Calculated properties

With DD-r²SCAN, we obtain for Si on B's site next to a vacancy of B in BN (F-43m) (in its lowest form at each charge) (remark: not checked against measurements) an algebraically smallest eigenvalue of Pij, the elastic dipole tensor, in the 0 charge state (positive if the crystal expands) of 15.6 eV, an intermediate eigenvalue of the elastic dipole tensor in charge state 0 (positive for lattice expansion) of 18.2 eV and a largest eigenvalue of the defect force-dipole tensor at charge 0 (positive when the defect expands the lattice) of 25.4 eV.
Calculations on Y on Al's site next to a vacancy of N in wurtzite AlN (P63mc) (in its lowest form at each charge) with HSE06 (remark: the spin is unsure; not checked against measurements) yield a lowest diagonal component of the elastic dipole tensor in its principal axes, for charge state -1 and a Fermi level at the valence band edge (positive if it swells the crystal) of 7.0 eV, an elastic dipole tensor, middle principal component, q = -1, EF at VBM, positive if the defect expands the lattice of 18.1 eV and a maximum principal elastic dipole, charge -1, EF − E_VBM = 0 (positive for expansion) of 21.9 eV.
Calculations on the aluminum–lithium complex (Al(Si)–Li(i)) in low quartz (silica) (in its lowest form at each charge) with r²SCAN (remark: not checked against measurements) yield an algebraically smallest eigenvalue of Pij, the elastic dipole tensor, in the 0 charge state (positive if the crystal expands) of 2.0 eV, an intermediate eigenvalue of the elastic dipole tensor in charge state 0 (positive for lattice expansion) of 2.5 eV and a largest eigenvalue of the defect force-dipole tensor at charge 0 (positive when the defect expands the lattice) of 6.0 eV.
Calculations on interstitial N in θ-Al2O3 (C2/m) (in the lowest form on its migration path) with PBEsol (remark: not checked against measurements) yield a lowest diagonal component of the elastic dipole tensor in its principal axes, for charge state -1 and a Fermi level at the valence band edge (positive if it swells the crystal) of 5.2 eV, an elastic dipole tensor, middle principal component, q = -1, EF at VBM, positive if the defect expands the lattice of 10.0 eV and a maximum principal elastic dipole, charge -1, EF − E_VBM = 0 (positive for expansion) of 19.3 eV.